Simulation summary

formula & case & method & remark & minimum bond distance r_min(Si–O) [angstrom] & maximum Si–O bond length [angstrom] & bond length between surface Si and adsorbate P [angstrom] \\
\hline
dehydrated a-SiO2 (strained, exposed Si sites, 1.4 free OH nm⁻²) & surface Si atom (bonded to 4 O, and to P of the adsorbate; 1.5 Å below the adsorbate-free surface's top heavy atom) beside intact adsorbed PH3, surface coverage 0.69 nm⁻² & r2SCAN+rVV10 & one small patch, and a learned potential made the glass; the surface is metastable, as it has a lower form & 1.68 & 1.75 & 2.36 \\